Computed values

1. Pt3Al in Fm-3m: r2SCAN (remark: without LO-TO splitting) highest phonon wavenumber at q = 0 (without LO–TO splitting) 201 cm^-1
2. AlB3P3As in Pm: SG4 (remark: without LO-TO splitting) highest phonon wavenumber at q = 0 (without LO–TO splitting) 768 cm^-1